Computed values

According to LAK on r2SCAN geometries, an O atom (bonded to 3 Ga; 2.90 Å from the defect) at an O vacancy holding one H (charge -1; as H on metal; the missing O was bonded to 3 Ga; nearest metals Ga at 1.6 Å, Ga at 1.9 Å, Ga at 2.4 Å, Ga at 3.2 Å and Ga at 3.5 Å) in amorphous Ga$_2$O$_3$ (a-Ga$_2$O$_3$) (remark: such values missed their lab check; a learned potential made the glass; metals trap two of the electrons, and in HSE06 such forms are almost never as stable as charge +1) has a ¹⁷O quadrupole coupling C_Q (eQV_zz/h) of 3.60 MHz.